According to WC, Ag2AuTi (space group I4/mmm) has a N(E) within ~0.2 eV of EF of 0.799 states/eV per atom, an average Fermi velocity of 2.685 10⁵ m/s, a spin polarisation near the Fermi level of 21.82 % and a highest spin magnetic moment among all atomic sites of 0.540 Bohr magnetons. At the PBEsol level, Co3CuTi4 (space group Pmmm) ([100], [010] shear strain component = +4.5%) shows a wavenumber of the lowest-lying optical phonon at the Brillouin zone centre (negative if imaginary) of -45.68 1/cm. According to PET-OMat-S (machine-learned potential), C4PtSi4Sn (space group P3m1) (biaxially strained by +1.5% in the (11-20) plane) has a mean atomic volume of 13 Å3/atom. At the r2SCAN level, Se4Te3Y4 (space group C2/m) shows a largest normal-mode wavenumber at the simulation cell's Brillouin-zone center of 208.1 1/cm. According to PBEsol, Ga6PSb5 (space group P3m1) has a c44 of 26.30 GPa, a VRH Poisson's ratio of 0.256, a Vickers hardness (empirical model) of 4.808 GPa, a polycrystalline P-wave velocity of 4.236 km/s, a vt (polycrystal) of 2.425 km/s and a ΘD (elastic) of 267.2 K. At the DD-RSH-CAM+SOC level, Ba2GeO6Zr (space group Fm-3m) shows a computed Eg^dir of 6.934 eV. At the r2SCAN level, Te2Zr (space group P21/m) shows a ρ of 6.445 g/cm3, a mean nearest-neighbor separation of 2.943 Å, a cell parameter a of 5.838 Å, a b-axis lattice constant of 4.229 Å, a c of 7.598 Å and a conventional-cell β of 107.9 °. In the lab, Te2Zr (P-3m1) shows a density of 6.38 g/cm³. At the M06-HF level, As2KLiMg2 (space group P4mm) shows a computed energy gap of 5.7 eV.